formula, symmetry, system, theory, remark, result
Cl6MgMo, R-3, -, HSE06, -, magnetic moment 0.25 μB/atom
AlGa3P2Sb2, P3m1, +2% strain applied along the [11-20] axis, PBEsol, -, volume 24.5 Å³/atom
BaCu2O2, I41/amd, +6.75% [001]/[100] shear strain, DSH+SOC, -, computed smallest direct gap 3.353 eV
Nb7Au, P4/mmm, -, PBEsol+DMFT, -, computed band gap 0.00 eV
Na4SSe, P4/mmm, -, N12, -, volume 24.1 Å³/atom
β-strontium bromide, -, -, DSH+SOC, -, computed band gap 6.89 eV
MgSe3Zn2, Pmn21, -, PET-MAD-S 1.6 (machine-learned potential), without LO-TO splitting, highest zone-center phonon 316 cm-1
CuPd2Sn4, R-3m, +5.4% [0001]/[1-100] shear strain, HSEsol, -, density of states within about 0.2 eV of the Fermi level 0.285 states/eV per atom; energy relative to the unstrained cell 8.737 meV/atom; shear stress 2.397 GPa
AlMo2Rh, Pmmm, -, LDA, -, formation energy -0.25 eV/atom
MgCd4S2Se3, R3m, -, HSE06, without LO-TO splitting, highest zone-center phonon 323 cm-1
GaVO4 (gallium vanadate), I-4, -, r2SCAN, -, lowest optical phonon at the zone centre (negative if imaginary) 83.04 cm⁻¹
Cl3I3La2, P-6, -, r2SCAN, doubtful, electron effective mass 3.15 m_e